DFT results

formula  space group  theory  lowest q = 0 optical phonon frequency ν_opt (minus sign if imaginary) [cm-1]
Pt2Ni3Cu  P2/m  EAM (force field)  58.02